Simulation summary

Within vdW-DF3-opt2, a substitutional Cd impurity at the In site (Cd$_{\mathrm{In}}$) (site 4 of 4) in In$_4$Ga$_2$N$_3$As$_3$ (space group P3m1) (1/16 substitution) (remark: doubtful: it includes the strain energy of another functional's geometry) is found to have a ΔE$_{sub}$ of 0.2 eV.

A neutral In vacancy (7-fold site) in Rh3In4 (space group R-3m) (28-atom cell, Rh-rich) was studied in DFT-r2SCAN, where its E$_f$ equals 1.9 eV.

Within HISS, Ti$_5$TaRu$_6$ (space group Immm) (remark: doubtful: the average over energy may be far from the value at the Fermi level itself, and can even change the other way) is found to have an electronic DOS in a window of about ±0.4 eV centered on the Fermi energy of 0.180 states/eV per atom.

Rb$_2$KAs (space group P6$_3$/mmc) was studied in SevenNet-0 (machine-learned potential), where its formation energy from the elements equals -0.3 eV/atom.

AuAg$_5$ (space group Pm) was studied in r2SCAN-L, where its electronic DOS in a window of about ±0.4 eV centered on the Fermi energy equals 0.281 states/eV per atom.

Within DFT-HSE06, ZrCr$_2$Al$_4$ (space group I4/mmm) is found to have an electronic DOS in a window of about ±0.2 eV centered on the Fermi energy of 0.361 states/eV per atom.

A sheet of NbMn2S6 (space group C2/m) (1 layer) was studied in r2SCAN+D3(BJ), where its workfunction equals 5.5 eV.

Within PET-OMAD-S (machine-learned potential), Pt$_4$CuAl$_3$ (space group Fmmm) is found to have a cell volume per atom of 14 Å^3/atom.

A substitutional N impurity at the O site (N$_{\mathrm{O}}$) (site 1 of 3) in Ruddlesden-Popper Sr$_3$Fe$_2$O$_7$ (1/28 substitution) was studied in DFT-HSE06, where its total spin moment m$_s$ of the cell equals 31.07 μB and its maximum site-projected spin moment equals 3.643 μB.

Within BEEF-vdW, a neutral vacancy on the Co sublattice (V$_{\mathrm{Co}}$) (next to 9 Co and 3 Fe) in FeCo$_3$ (space group R-3m) (36-atom supercell, Fe-rich conditions) (remark: doubtful: it includes the strain energy of another functional's geometry) is found to have an E$_f$ of 1.6 eV.

Within DFT-r2SCAN, a neutral vacancy on the Ni sublattice (V$_{\mathrm{Ni}}$) (site 2 of 3) in YHf$_2$Ni$_9$ (space group C2/m) (cell size N$_{atoms}$ = 36) is found to have a mean outward NN displacement Δr around the defect of 0.018 Å and a maximum displacement of a host atom from its unrelaxed position of 0.191 Å.

In$_4$P$_2$AsSb (space group P-4m2) was studied in DFT-r2SCAN, where its lattice constant a equals 4.328 Å and its lattice parameter c equals 12.22 Å.

A substitutional K impurity at the Sr site (K$_{\mathrm{Sr}}$) in Sr$_3$MoO$_6$ (space group R-3) (1/12 substitution) was studied in DFT-r2SCAN (remark: doubtful: the cell isn't fully relaxed), where its ΔE$_{sub}$ equals 4.5 eV.

Within DFT-r2SCAN, the BaPdP(100) surface (space group I4$_1$md) (film 8.7 angstroms in thickness) is found to have an electronic DOS in a window of about ±0.2 eV centered on the Fermi energy of 0.689 states/eV per atom.

Within PET-MAD-S 1.6 (machine-learned potential), In substituting for Sb in Cu3SbSe4 (space group I-42m) (1 in 4) is found to have a ΔE$_{sub}$ of -1.3 eV.

Within r2SCAN-L, a substitutional Sb impurity at the Te site (Sb$_{\mathrm{Te}}$) (site 1 of 2) in SrSn$_2$Te$_3$ (space group C2/m) (1/15 substitution) (remark: doubtful: it includes the strain energy of another functional's geometry) is found to have a ΔE$_{sub}$ of 1.3 eV.